DFT results

β-Si3N4(0001) with 6.0 NH2 and 6.0 NH per nm², etch step (*N)SiF3 + HF(g) → *NH + SiF4(g) (HF breaking the last Si-N back bond; once the site has reacted with 2 HF; the site also has a dative bond), 1.50 nm² cell by rev-vdW-DF2//r2SCAN+rVV10 (remark: r2SCAN+rVV10 missed its lab check on barriers; a higher saddle may lie on the way; other bonds change too; the by-product is still bonded; the reference surface relaxed to a lower form; the saddle covers only a later part of the step; the saddle covers only part of the step) → reverse barrier (from the adsorbed products) 1.39 eV